Calculated properties

In₂Zn₂MgSe₆ (space group No. 1) by PBEsol (remark: doubtful) -> ⟨ε∞⟩ 7.352, direction-averaged n(0) 2.712
AlCuSeS (space group No. 6) by PBEsol -> ⟨ε∞⟩ 5.350, direction-averaged n(0) 2.313
BiBa₂SbO₅ (space group No. 4) by r2SCAN -> ⟨ε∞⟩ 4.691, direction-averaged n(0) 2.166
InKO₂ (space group No. 194) by HLE16 -> ⟨ε∞⟩ 3.202, direction-averaged n(0) 1.790, birefringence (ne − no) -0.155
CaSr₃Se₄ (space group No. 65) by PBEsol -> ⟨ε∞⟩ 5.512, direction-averaged n(0) 2.348
diindium trioxide (In₂O₃) (space group No. 148), shear strain of +2.25% between the [112̄0] and [11̄00] directions by PBEsol (remark: doubtful) -> ⟨ε∞⟩ 4.841, direction-averaged n(0) 2.200 [expt.: unstrained In2O3 (Ia-3): electronic permittivity 3.95, refractive index 1.958]
magnesium orthovanadate (Mg₃V₂O₈) (space group No. 64) by r2SCAN+D3(BJ) -> ⟨ε∞⟩ 3.559, direction-averaged n(0) 1.887
Pb₃ZrSr₄O₁₂ (space group No. 2) by PBEsol -> ⟨ε∞⟩ 5.708, direction-averaged n(0) 2.389